Calculated properties

Within PET-OMat-S (machine-learned potential), Mn2Ir3Ge (P63/mmc) (remark: not the ground state) is found to have an energy of formation of -0.02 eV per atom.

HfVSe3Te (Pm) was studied in rVV10, where its energy of formation equals -0.81 eV per atom.

Within DFT-PBEsol, PdSiTe (Pca21) is found to have an energy of formation of -0.36 eV per atom.

TiPt2Se4Te2 (Cm) was studied in BEEF-vdW, where its energy of formation equals -0.53 eV per atom.

Within hybrid DFT (HSE06), AuPt2 (Fd-3m) is found to have an energy of formation of 0.16 eV per atom.

Within TPSS, BrIrTe (C2/m) (remark: doubtful: it includes the strain energy of another functional's geometry) is found to have an energy of formation of -0.20 eV per atom.

Within DFT-PBEsol, Ti2ReIr2CoAl2 (P-4m2) is found to have an energy of formation of -0.75 eV per atom.

Within PET-OMat-S (machine-learned potential), AuBa2Pt3Sn4 (P-4m2) is found to have an energy of formation of -0.74 eV per atom.

Within WC, Mg8S16Si3Ti (Pm) (remark: doubtful: it includes the strain energy of another functional's geometry) is found to have an energy of formation of -1.34 eV per atom.

Co2Ni2RuSi10 (R3m) was studied in SevenNet-l3i5 (machine-learned potential), where its energy of formation equals -0.44 eV per atom.

Hf4Pt4TlInSb2 (I-4) was studied in PET-OMat-S (machine-learned potential), where its energy of formation equals -0.83 eV per atom.

SrHfPb2O6 (F-43m) was studied in AM05, where its energy of formation equals -2.01 eV per atom.

AgCdFSe (P4/nmm) was studied in optB88-vdW, where its energy of formation equals -1.00 eV per atom.

ScAl2 (P6/mmm) was studied in TM, where its energy of formation equals -0.46 eV per atom. Experiment gives ScAl2 (Fd-3m) a formation enthalpy of -141.6 kJ/mol (reaction calorimetry).

Within DFT (r2SCAN), FeIn3Mn2 (P4/mmm) (remark: doubtful: it includes the strain energy of another functional's geometry) is found to have an energy of formation of 0.12 eV per atom.

Within r2SCAN+rVV10, Ni2Ru7 (Immm) (remark: doubtful: it includes the strain energy of another functional's geometry) is found to have an energy of formation of 0.14 eV per atom.

Within DFT (r2SCAN), Ag2O4Sc (I4_1/a) is found to have an energy of formation of -1.42 eV per atom.

Within r2SCAN-L, Cu3Mo2Ni3 (P-6m2) (remark: doubtful: it includes the strain energy of another functional's geometry) is found to have an energy of formation of 0.21 eV per atom.

HgPbS4Sn2 (P2/m) was studied in DFT (r2SCAN), where its energy of formation equals -0.37 eV per atom.

In4AlP3Sb2 (Imm2) was studied in PET-MAD-S 1.6 (machine-learned potential), where its energy of formation equals -0.31 eV per atom.

Al5Rh6Ta (Cmmm) was studied in SCAN+rVV10 (remark: doubtful: it includes the strain energy of another functional's geometry), where its energy of formation equals -1.13 eV per atom.

FH5SnTl2 (I4mm) was studied in DFT (r2SCAN), where its energy of formation equals -0.13 eV per atom.

La2SnI2 (R-3m) was studied in PET-OMat-S+D3(BJ) (machine-learned potential), where its energy of formation equals -1.39 eV per atom.

Br2CTe4 (Pna2_1) was studied in rVV10, where its energy of formation equals 0.10 eV per atom.